Computed values

Within DFT-LDA, RhCu2 [I4/mmm] is found to have a computed band gap of 0.00 eV.
A sheet of P (under an in-plane biaxial strain of -1.6%) was studied in revPBE, where its lowest optical phonon at the zone centre (negative if imaginary) equals 137.8 cm⁻¹.
Within DFT (PBE), a sheet of NbSSe (under an in-plane biaxial strain of +2%) is found to have a lowest optical phonon at the zone centre (negative if imaginary) of 143.3 cm⁻¹.
Within DFT (PBE), In3O4 [Fd-3m] (remark: without LO-TO splitting) is found to have a highest zone-center phonon frequency of 436 cm-1.